orthorhombic magnesium gallium tin nitride (MgGa₂SnN₄) in Pmn2₁, no. 31; DFT-HSE06; computed energy gap 2.6 eV
2D heterostructure MoTeS/W₀.₂₅Mo₀.₇₅S₂; r2SCAN+rVV10 with HSE06 band edges; barrier height for electrons going from W0.25Mo0.75S2 to MoTeS -0.623 eV
ZnTe(100) covered by AlTi₄N₃(0001); r2SCAN+rVV10 (remark: this method failed a lab check: work of separation); work of separation per unit area 2.23 J m-2
ThOSe(001)/SiSe₂(110) junction; r2SCAN+rVV10 with HSE06 band edges; barrier height for holes going from ThOSe to SiSe₂ 0.911 eV; barrier height for electrons going from SiSe₂ to ThOSe -0.435 eV
Pt(111) on top of Ta₂O₅(111); r2SCAN+rVV10 with HSE06 band edges; φ_Bn 1.88 eV [measured: Pt on Ta2O5: Schottky barrier for electrons 0.7 eV (film, in Pt/Ta2O5/HfO2-x/Ti memristor stack)]
2D heterostructure CdBr₂/CdI₂; r2SCAN+rVV10 with HSE06 band edges; barrier height for electrons going from CdI₂ to CdBr₂ -0.0274 eV
La3Ga2Al9 in Immm, (001) surface; DFT-r2SCAN; surface energy per unit area 1.0 J m-2
CaMg₂Sb₂(0001) covered by NbPd₃(001); r2SCAN+rVV10; shortest distance across the interface 2.45 Å; interface dipole potential 1.70 eV
SrO(100) covered by GaSb(110); r2SCAN+rVV10; work of separation per unit area 0.455 J m-2; shortest distance across the interface 1.88 Å; interface dipole potential 1.98 eV
In0.375Ga0.625As/In0.5Al0.4375Ga0.0625As on In0.375Al0.625As(001); HSE06+SOC; barrier height for electrons going from In₀.₃₇₅Ga₀.₆₂₅As to In₀.₅Al₀.₄₃₇₅Ga₀.₀₆₂₅As 0.394 eV; barrier height for holes going from In₀.₃₇₅Ga₀.₆₂₅As to In₀.₅Al₀.₄₃₇₅Ga₀.₀₆₂₅As 0.221 eV; computed E_g(In₀.₃₇₅Ga₀.₆₂₅As) 0.726 eV; computed E_g(In₀.₅Al₀.₄₃₇₅Ga₀.₀₆₂₅As) 1.34 eV
WC(112̄0) covered by Ti₃Ge(110), coincidence cell 2; r2SCAN+rVV10; work of separation per unit area 4.49 J m-2; shortest distance across the interface 1.96 Å; ΔΦ (Ti₃Ge relative to WC) -1.17 eV
CaTiO₃/CaTi₀.₅Hf₀.₅O₃ heterojunction grown on LaGaO₃(001); a dielectric-dependent hybrid+SOC; barrier height for holes going from CaTiO3 to CaTi0.5Hf0.5O3 0.334 eV; computed E_g(CaTiO₃) 3.85 eV; computed E_g(CaTi0.5Hf0.5O3) 4.92 eV
SnSb₂Te₄(0001) covered by Bi₂O₂Te(103); r2SCAN+rVV10; work of separation per unit area 0.390 J m-2; shortest distance across the interface 3.16 Å; interface dipole potential 0.0772 eV
CdSnAs₂(100)/BaSnO₃(110) junction, coincidence cell 3; r2SCAN+rVV10 with HSE06 band edges; barrier height for holes going from CdSnAs₂ to BaSnO₃ 3.03 eV; barrier height for electrons going from BaSnO₃ to CdSnAs₂ 0.636 eV
CaTe(100) with a fcc Co(111) overlayer; r2SCAN+rVV10 with HSE06 band edges (remark: this method failed a lab check: a barrier's change between two metals on one substrate); φ_Bn 0.566 eV; φ_Bp 1.46 eV
2D heterostructure ScOBr/MgPSe₃; r2SCAN+rVV10 with HSE06 band edges; barrier height for electrons going from MgPSe₃ to ScOBr 0.249 eV
tetragonal La₄PS₃ in I4/mmm, no. 139; DFT-r2SCAN; computed energy gap 0.0 eV
TaFeSi in Pnma; DFT-r2SCAN; computed energy gap 0.0 eV
amorphous Nb₀.₈Er₀.₂O₂.₃/GaN stack; r2SCAN with hybrid band edges (remark: a learned potential made the glass; 4f levels left out); valence band offset (VBO, barrier for holes) 1.21 eV
Si₀.₃₇₅Ge₀.₅₆₂₅Sn₀.₀₆₂₅/Ge heterojunction grown on Ge(001); HSE06+SOC; barrier height for electrons going from Si₀.₃₇₅Ge₀.₅₆₂₅Sn₀.₀₆₂₅ to Ge 0.114 eV; barrier height for holes going from Si₀.₃₇₅Ge₀.₅₆₂₅Sn₀.₀₆₂₅ to Ge -0.174 eV; computed E_g(Si₀.₃₇₅Ge₀.₅₆₂₅Sn₀.₀₆₂₅) 0.775 eV; computed E_g(Ge) 0.716 eV
P4/nmm ZrSiSe(001) on P63/mmc TaS2(0001); r2SCAN+rVV10; work of separation per unit area 0.353 J m-2; shortest distance across the interface 3.32 Å; ΔΦ (ZrSiSe relative to TaS₂) -1.16 eV
PbSe(110)/cubic ZnS(110) junction; r2SCAN+rVV10 with HSE06 band edges; barrier height for holes going from PbSe to ZnS 1.22 eV; barrier height for electrons going from ZnS to PbSe -1.88 eV
Ho/InAs(110) Schottky junction; r2SCAN with HSE06 band edges (remark: this method failed a lab check: a barrier's change between two contacts on one III–V crystal; this method failed a lab check: a barrier's change between two nitrides or other such compounds on Si or Ge; 4f levels left out); φ_Bn -0.616 eV; φ_Bp 0.865 eV
Bi₂Te₂Se(0001) covered by Bi₄Te₃(101̄4); r2SCAN+rVV10; work of separation per unit area 0.288 J m-2; shortest distance across the interface 3.51 Å; interface dipole potential -0.194 eV